Calculated properties

## AgHg2LuSe2S2 (Cm)
r²SCAN+SOC results
formation energy: -0.76 eV per atom

## ordered PbSe0.8Te0.2 (R-3m), at 8 GPa
DFT-r2SCAN results
lattice constant a: 4.243 Å
lattice constant c: 51.83 Å
density: 9.120 g/cm³
mean distance to the nearest neighbour: 2.983 Å
shortest distance from Pb to its first shell of neighbours: 2.967 Å
longest distance from Pb to its first shell of neighbours: 3.107 Å

## Ru2Co2Ni (P2/m), under biaxial strain of -1% in the (001) plane
DFT-HSE06 results
remark: doubtful
energy relative to the unstrained cell: 6.407 meV/atom
mean in-plane stress, positive in tension: -3.032 GPa

## SrGeN2O8 (C2/m)
DFT-HSE06 results
formation energy: -0.76 eV per atom

## K2MoF5 (P4/mmm)
WC results
remark: not the ground state
calculated band gap: 1.19 eV

## TeSeO6 (R32), m/n superlattice, m = 2, n = 2
DFT (LDA) results
remark: doubtful: it includes the strain energy of another functional's geometry
formation energy: -0.89 eV per atom

## Nb2TaMo3 (Cmm2)
PET-OMAD-S (machine-learned potential) results
formation energy: -0.03 eV per atom

## Sb3AlN3P (P3m1), same cell size and shape as In3AlN3P
DFT-r2SCAN results
lowest optical phonon at the zone centre (negative if imaginary): -89.82 cm⁻¹

## Ag2SrSnCl6 (R3)
DFT-PBEsol results
electron effective mass: 1.13 electron masses

## SrCaPI (R3m)
DFT-r2SCAN results
volume: 32.3 Å³ per atom

## Cu3Al3SeS5 (P31m)
PET-OMat-S (machine-learned potential) results
remark: without LO-TO splitting
highest zone-center phonon: 487 cm⁻¹

## ScIrGa (P-6m2)
DFT (LDA) results
volume: 15.9 Å³ per atom